Calculated properties

formula  case  method  remark  Pt 4f BE shift vs. the same atom without the defect [eV]
m-HfO$_2$(010) between Pt(111) electrodes  Pt atom (bonded to 1 C at 1.98 Å, 6 Pt at 2.70 to 3.08 Å and 1 Hf at 3.06 Å; bonded to the added C; 0.3 Å outside the electrode's outer plane) at C on O's site (1.3 Å outside the electrode's outer plane) in a stack  LAK ΔSCF on r2SCAN geometries  atoms' shifts narrowly missed their lab check; one small model of the interface; atoms move off their sites  0.39